NaLa2FeO6 [P21/c] by r2SCAN+U -> bulk modulus B$_{0}$ 109 GPa